compound & space group & theory & result \\
\hline
Rb$_4$OBr$_2$ & I4/mmm & r²SCAN+rVV10 shifted to the HSE06 gap & calculated blueshift of the absorption onset from the bandgap 0.64 eV; direct absorption edge (α = 10 μm⁻¹) 5.72 eV; direct absorption coefficient at 589 nm 0.59 per μm; ideal solar conversion efficiency of a 0.5 micron thick PV cell without phonon-assisted absorption 15.3 % \\
In$_2$Rh$_2$Mg & P4/mbm & r²SCAN & electronic density of states at the Fermi level N(E$_F$) 0.35 per eV per atom \\
TiBa$_2$PoO$_6$ & Fm-3m & r²SCAN & n(O 2p) per atom summed over filled states 5.1; DOS-weighted average of E − E$_{VBM}$ over occupied O 2p states -2.82 eV \\
LaSnF5 & C2/c & r²SCAN shifted to the HSE06 gap & b-axis refractive index at 589 nm 1.54; index of refraction for a-polarized light (589 nm) 1.59; refractive index along c* at a wavelength of 589 nm 1.60 \\
VCu$_2$Ba$_2$F$_{12}$ & P-1 & HSE & maximum absolute site-projected moment within Cu spheres 0.81 μ_B; maximum absolute site-projected moment within V spheres 0.77 μ_B \\
Ga$_3$Zr$_5$Hf & P6$_3$/mcm & r²SCAN & n(Ga 4p) per atom summed over filled states 2.4; band center ε_4p − E$_F$ of occupied Ga states -2.16 eV \\
AgRh$_5$Ca$_2$Si$_2$ & P4/mbm & r²SCAN & electronic density of states at the Fermi level N(E$_F$) 0.47 per eV per atom \\
AlGa$_4$Zn$_3$Ba$_2$ & P-4m2 & r²SCAN & worst-axis ρ$_{0λ}$ 36.6 ×10⁻¹⁶ Ω m² \\
Al$_2$Sr$_2$BaSb$_4$ & C2/m & r²SCAN+rVV10 & density of states at the Fermi level with spin-orbit coupling 0.05 per eV per atom \\
Ga$_3$Ag$_2$La$_2$ & C2/m & r²SCAN & Fermi-level DOS projected onto La 5d orbitals (per eV per La atom) 0.84; Fermi-level DOS projected onto La 4f orbitals (per eV per La atom) 0.095; Fermi-level DOS projected onto Ag 4d orbitals (per eV per Ag atom) 0.075; Fermi-level DOS projected onto Ga 4s orbitals (per eV per Ga atom) 0.035; Fermi-level DOS projected onto Ga 4p orbitals (per eV per Ga atom) 0.50 \\
PdNb$_6$Ta & Pm-3 & r²SCAN & interband contribution to ε$_2$ at 3 eV 16; interband contribution to ε$_2$ at 5 eV 14 \\
CrMn$_3$Se$_8$ & R-3m & r²SCAN+rVV10 & cell volume per atom 21.4 A^3/atom \\
CuMn2(AsO4)2 & P-1 & r²SCAN+U & C11 145 GPa; C12 68.0 GPa; C13 64.2 GPa; C22 104 GPa; C23 49.1 GPa; C33 127 GPa \\
Bi2CuMnO6 & C2/m & r²SCAN+U & average Bader charge of Bi 1.96 e; average Bader charge of Cu 1.18 e; average Bader charge of Mn 1.99 e; average Bader charge of O -1.18 e \\
ordered V$_3$Sn$_{0.5}$Si$_{0.5}$ & Pm-3 & r²SCAN & density of states at the Fermi level with spin-orbit coupling 1.05 per eV per atom \\
In$_2$ZnGeO$_6$ & R3 & r²SCAN with spin–orbit coupling & SOC-induced valence-band spin splitting 6 meV; spin-orbit-induced spin splitting in the conduction band 0.00 meV \\